Compound & Symmetry & Case & Theory & Remark & Result \\
\hline
TiMoS$_{2}$Se$_{2}$ & - & 2D form & PBEsol+SOC & doubtful & workfunction 5.4 eV \\
monoclinic gallia & - & uniaxially strained by +3% along [010] & SevenNet-0+D3(BJ) (machine-learned potential) & - & energy relative to the unstrained structure 6.336 meV atom⁻¹; applied uniaxial stress (σ > 0 for tension) 6.193 GPa \\
tetragonal ordered Ba$_{0.5}$Sr$_{0.5}$HfO$_{3}$ & P4/mmm, #123 & ε$_{biax}$ = +1.5% in the (110) plane & DFT (PBEsol) & - & strain perpendicular to the (110) plane -0.997 % \\
hexagonal Pd$_{6}$GeSi$_{2}$ & P$\bar{6}$2m, #189 & - & DFT (PBEsol) & - & near-Fermi-level density of states (DOS, window half-width ≈ 0.2 eV) 0.197 states/eV per atom \\
beta-TiBr3 & P63/mcm & +3.6% biaxial strain in the (0001) plane & DFT (LDA) & - & largest single-site spin moment (m$_{max}$) 0.135 μB; energy relative to the unstrained structure 9.511 meV atom⁻¹; average in-plane normal stress (+ tensile, − compressive) 1.489 GPa \\
Zn2Hg3SeTe4 & Imm2 & - & DFT (r2SCAN) & - & density 6.987 g/cm³; mean nearest-neighbour distance 2.663 Å; cell parameter a 4.464 Å; b lattice parameter 22.30 Å; lattice constant c 6.311 Å; average of the 4 shortest interatomic distances from the Zn site 2.661 Å \\
MnFe3Ni3Co & Pmm2 & at 9 GPa & MEAM (force field) & - & volume 11 Å³/atom \\
orthorhombic La$_{4}$BiSb & Cmmm, #65 & - & DFT (PBEsol) & doubtful: it includes the strain energy of another functional's geometry & E − E(I4mm ordering) 1.581 meV atom⁻¹ \\